Calculations on amorphous Al₀.₆₄Si₀.₃₆O₁.₆₈ with r²SCAN+rVV10 (remark: a learned potential made the glass; this method failed its lab check; its conductivities tend to be low) yield a Allen-Feldman thermal conductivity (100 K) of 0.483 W/(m K), a Allen-Feldman thermal conductivity (150 K) of 0.731 W/(m K), a Allen-Feldman thermal conductivity (200 K) of 0.916 W/(m K), a Allen-Feldman thermal conductivity (250 K) of 1.05 W/(m K), a Allen-Feldman thermal conductivity (400 K) of 1.28 W/(m K) and a Allen-Feldman thermal conductivity (500 K) of 1.36 W/(m K). With r²SCAN+rVV10, we obtain for amorphous La₀.₅Hf₀.₃₆Bi₀.₁₄O₁.₆₈ (remark: a learned potential made the glass; this method failed its lab check; its conductivities tend to be low) a Allen-Feldman thermal conductivity (100 K) of 0.381 W/(m K), a Allen-Feldman thermal conductivity (150 K) of 0.504 W/(m K), a Allen-Feldman thermal conductivity (200 K) of 0.590 W/(m K), a Allen-Feldman thermal conductivity (250 K) of 0.648 W/(m K), a Allen-Feldman thermal conductivity (400 K) of 0.733 W/(m K) and a Allen-Feldman thermal conductivity (500 K) of 0.758 W/(m K). With r²SCAN+rVV10, we obtain for amorphous Ge₀.₄₄As₀.₂₄Se₀.₃₂ (remark: a learned potential made the glass; this method failed its lab check; its conductivities tend to be low) a Allen-Feldman thermal conductivity (600 K) of 0.222 W/(m K). With r²SCAN+rVV10, we obtain for amorphous Ge₀.₃₅Sb₀.₃₂Te₀.₃₃ (remark: a learned potential made the glass; this method failed its lab check; its conductivities tend to be low) a Allen-Feldman thermal conductivity (600 K) of 0.166 W/(m K).